{"compound": "MgO", "space_group": "Fm-3m", "system": "Li on Mg's site next to Sc on Mg's site, charge 0, atom: Sc with 6 O at 2.06 to 2.15 Å, part of the defect", "method": "HSE06 ΔSCF on r2SCAN geometries", "remark": "such values missed their lab check, which had only other elements", "core-level Sc 2p binding-energy shift (relative to Sc on Mg's site at charge +1) [eV]": -0.48}
{"compound": "clean (10-10) surface of GaN", "system": "N atom (in H7NSi3; bonded to 3 Si) of reacted trisilylamine (split into H7NSi3 (on N) and 2 × H (on Ga)), coverage 1.01 per nm²", "method": "r2SCAN ΔSCF on r2SCAN+rVV10 geometries", "remark": "not checked against measurements; other products may be lower", "core-level N 1s binding-energy shift (relative to N bonded to 3 Si in gaseous SiH3(NSi2H6)) [eV]": -0.69, "initial-state part of the N 1s shift (relative to N bonded to 3 Si in gaseous SiH3(NSi2H6)) [eV]": 0.82, "final-state (screening) part of the N 1s shift (relative to N bonded to 3 Si in gaseous SiH3(NSi2H6)) [eV]": -1.51}
{"compound": "Si-Si bond rupture of SiHF-Si under attack by OH⁻ (with N(CH3)4⁺) in aqueous solution, on an edge of a ten-atom cage of silicon with H caps, as on a (100) face (cluster model)", "system": "3 further explicit waters, etchant at 1 mol/L, its parts already together, associative path", "method": "PBE0-D3(BJ)/SMD//B3LYP-D4", "remark": "this method missed its lab check; the change with temperature is unreliable; rough, as its top isn't a saddle", "log10 of the Eyring rate per bond in s⁻¹ (80 °C, 1 mol/L of preassociated etchant)": 6.9}
{"compound": "gaseous SeCl(NHMe)", "system": "name: chloro(methylamido)selenium", "method": "G0W0@ωB97X-D3(BJ)//ωB97X-D3(BJ)", "remark": "not checked against measurements", "binding energy of occupied level 10 (counted from the highest, with levels of like energy grouped) [eV]": 20.9, "binding energy of occupied level 11 (counted from the highest, with levels of like energy grouped) [eV]": 22.9, "binding energy of occupied level 12 (counted from the highest, with levels of like energy grouped) [eV]": 25.3, "binding energy of occupied level 13 (counted from the highest, with levels of like energy grouped) [eV]": 28.7}
{"compound": "substrate-free Hf0.5Zr0.5O2 film with a thickness of 6 cation layers, cut parallel to the (100) plane of the polar Pca21 crystal", "system": "polar axis c, Hf and Zr in alternate planes, with 2 NH3 taken up on each face per 26 Å² cell", "method": "HSE06 on r2SCAN+rVV10 geometries", "remark": "not checked against measurements; sensitive to the arrangement of H; the k-mesh can miss a band edge", "ionisation energy (polarization's positive face) [eV]": 4.84}
{"compound": "NiSi", "space_group": "Pnma", "system": "(110) surface, MnP-type structure, axes b < a < c, 16.8 Å slab, relaxed in the 1×1 cell, a corrugated cut whose sides interlock by 0.40 Å, with Si outermost on both sides, for the outermost Si atom", "method": "r²SCAN", "outward displacement from the bulk site [Å]": -0.70, "lateral displacement from the bulk site [Å]": 1.16, "Bader charge [e]": 0.29, "shortest Si-Ni distance [Å]": 2.25}
{"compound": "gas-phase dissociation Hf(NHMe)(NMe2)3 → Hf(NMe2)3 + NHMe", "method": "B2GP-PLYP-D3(BJ)//ωB97X-D3(BJ)", "remark": "not checked against measurements", "bond dissociation energy at 0 K [eV]": 4.35}
{"compound": "amorphous In-Ga-Zn oxide (In:Ga:Zn = 1:2:1)", "system": "Ga atom (bonded to 4 O; 3.64 Å from the defect) at an O vacancy (charge 0; the missing O was bonded to 1 In and 2 Ga; nearest metals Ga at 1.4 Å, Ga at 1.5 Å, In at 3.3 Å, In at 3.4 Å and Ga at 3.5 Å)", "method": "HSE06 on r2SCAN geometries", "remark": "such values missed their lab check; a learned potential made the glass; includes a lasting rearrangement of the glass", "quadrupole coupling C_Q of ⁷¹Ga [MHz]": -24.9}
{"compound": "a-In-Zn-O (cation ratio In:Zn = 1:3)", "system": "O atom (bonded to 2 In and 2 Zn at 2.02 to 2.41 Å), defect-free, quenched sample 5", "method": "HSE06 on r2SCAN geometries", "remark": "such values missed their lab check; a learned potential made the glass; the sign means little, as η is near 1", "quadrupole coupling C_Q of ¹⁷O [MHz]": 3.03}
{"compound": "uncovered (110) face of molybdenum", "system": "band of the rock of CH3 bonded to C (mixed with the twist of CH2 bonded to C and Zn; the 5th highest in wavenumber of 5 such; one mode per cell) at the reacting site after the step ZnEt2 → ZnEt* + Et*, 1.1 nm² cell", "method": "GGA-PBEsol", "remark": "such values missed their lab check in r2SCAN+rVV10; the product may have lower forms", "harmonic wavenumber [cm-1]": 866}
{"compound": "hydroxylated (101) face of α-cristobalite SiO2 with 4.9 OH nm⁻² present as single silanols", "system": "band of the Si-O stretch of OH bonded to Si (mixed with the motion of the slab's own bonds; bend of OH bonded to Si; the higher in wavenumber of 2 such; 2 modes per cell) at the reacting site before the step O-MoCl4* + BEt3 → O-MoEtCl3* + BEt2Cl (earlier: MoCl5 binds at O-H and loses Cl as HCl), 1.6 nm² cell", "method": "GGA-PBEsol", "remark": "such values missed their lab check in r2SCAN+rVV10", "harmonic wavenumber (intensity-weighted mean) [cm-1]": 957}
{"compound": "CH3 adsorbed on Ru(10-15) precovered with 1.2 dmpd per nm²", "system": "1.69 nm² cell, dmpd: 2,4-dimethylpentadienyl", "method": "rev-vdW-DF2", "remark": "this method missed its lab check on clean surfaces; the clean surface's cell may differ in width", "change in adsorption energy from the clean surface (positive if weaker) [eV]": 0.14}
{"compound": "substrate-free ZrO2 film 5 cation layers thick, cut parallel to the (211) plane of the antipolar Pbca crystal", "system": "indexed on a 10.1 × 5.3 × 5.1 Å cell, with 4 × (O replaced by NH) on each face per 91 Å² cell", "method": "r2SCAN+rVV10", "remark": "not checked against measurements", "mean cation Bader charge in cation layer 1 (counted from the surface, mean of both faces) [e]": 2.60, "mean cation Bader charge in cation layer 2 (counted from the surface, mean of both faces) [e]": 2.68, "mean cation Bader charge in cation layer 3 (counted from the surface, mean of both faces) [e]": 2.68}
{"compound": "Au adatom on Hf(0001)", "method": "transition-state theory on PBEsol", "remark": "the same calculation in r2SCAN+rVV10 missed its lab check on barriers", "rate per path of hopping in the easiest direction (25 °C) [s⁻¹]": 3.3e+08, "rate per path of hopping in the easiest direction (100 °C) [s⁻¹]": 1.8e+09, "rate per path of hopping in the easiest direction (250 °C) [s⁻¹]": 1.2e+10, "rate per path of hopping in the easiest direction (400 °C) [s⁻¹]": 3.4e+10}
{"compound": "theta-alumina", "space_group": "#12", "system": "N(O)–Hf(Al) complex, in its lowest form at each charge", "method": "HSE", "remark": "not checked against measurements", "transition level above valence band (-1/-2) [eV]": 6.29, "pressure coefficient of the transition level's height above the valence band (-1/-2) [meV/GPa]": 12, "pressure coefficient of the transition level's depth below the conduction band (-1/-2) [meV/GPa]": 33}
{"compound": "bare hexagonal La2O3(0001)", "system": "ordered monolayer of the phosphonic acid C6H7O3P (R-PO(OH)2 → RPO3H* + H*, R = phenyl, H* on a surface anion), 2.99 molecules per nm², 2 per cell", "method": "rev-vdW-DF2", "remark": "protons moved, so the layer isn't quite the equation's product; includes a rearrangement of the surface", "mean number of bonds to the surface [per molecule]": 7, "mean bond length from the molecule's O to the surface's La [Å]": 2.71}
{"compound": "a parallel bilayer of GaSe-type AlSe on PtSe2 sliding from AbC AbbA to AbC BccB stacking", "system": "sites lettered from the bottom, anions in capitals, strained to a common lattice", "method": "rev-vdW-DF2", "remark": "not checked against measurements", "lattice constant [Å]": 3.734, "change in the electrostatic potential step (vacuum above minus below) [mV]": -112.4, "switchable 2D polarization (half the magnitude of the change in the vertical dipole per area) [pC/m]": 0.498}
{"compound": "polar orthorhombic (Pca2_1) Hf0.5Zr0.5O2, La on 3.12% of cation sites, Gd on 3.12% of cation sites, compensating O vacancies on 1.56% of O sites", "system": "stress-free, one quasi-random Hf15Zr15LaGdO63 cell, uniform polarization reversal with oxygen crossing the cation planes, through Pbcm", "method": "DFT-LDA", "remark": "not checked against measurements", "switching barrier [meV per formula unit]": 138.5, "energy of the reversed state relative to the start, with the dopants left in place [meV per formula unit]": -2.8, "spontaneous polarization (half the charge switched along c) [μC/cm²]": 65.6}
{"compound": "gas-phase reaction of copper N,N'-dimethylacetamidinate, Cu(Me-amd), with CH3 to form Cu(CH3NC(CH2)NCH3) and CH4", "system": "Me-amd: N,N'-dimethylacetamidinate", "method": "PW6B95-D3(BJ)//ωB97X-D3(BJ)", "remark": "the same calculation in ωB97M-V missed its lab check on activation energies", "activation enthalpy at 298 K (from separated reactants, doublet path) [kJ/mol]": 32.5}
{"compound": "lattice diffusion of Ti in fcc Al", "method": "GGA-PBEsol", "remark": "the same calculation in r2SCAN missed its lab check", "energy of the substitutional Ti above the most stable state of Ti there [eV]": 0.00, "energy of the pair of substitutional Ti and a vacancy on Al sites above the most stable state of Ti there [eV]": 0.69}
{"compound": "cubic silicon (Si)", "space_group": "#227", "system": "Zn substituting for Si at the interstitial-type Frank partial, Burgers vector 1/3⟨111⟩, line along ⟨110⟩, fault plane (111), core structure: 5/7 ring, with every atom fourfold, one defect per 15.4 Å of line", "method": "r²SCAN", "remark": "this method missed its lab check", "binding energy to the dislocation (positive if they attract, Fermi level 0.16 eV above the valence band) [eV]": 2.09, "binding energy to the dislocation (positive if they attract, Fermi level 0.42 eV above the valence band) [eV]": 1.83}
{"compound": "monoclinic hafnium oxide", "system": "Cu(i)–Mg(Hf) complex, charge 0, spin 1/2, about C1 symmetry, nucleus: O with 1 Cu at 1.93 Å and 3 Hf at 2.12 to 2.19 Å, 1.93 Å from the atom with the most spin", "method": "HSE", "net p spin on the atom (in its PAW sphere) [electrons]": 0.066}
{"compound": "protonolysis reaction Si(OCH3)3(OH)(g) + H2O(g) → Si(OCH3)2(OH)2(g) + CH3OH(g)", "method": "ωB97X-D3(BJ)", "reaction entropy at 298 K and 1 bar [J/(mol K)]": 13.3, "zero-point contribution to the reaction enthalpy [kJ/mol]": 4.3}
{"compound": "a free-standing (101) film of 6 cation layers cut from tetragonal (P42/nmc) ZrO2", "system": "indexed on a 3.6 × 3.6 × 5.2 Å cell, 1×2 cell, bare, doped with 1 Si for Zr per 91 Å² cell, dopants in the outermost cation layer", "method": "r2SCAN+rVV10", "remark": "this method missed its lab check", "segregation energy from the film's middle (negative if favorable) [eV per Si]": -0.255}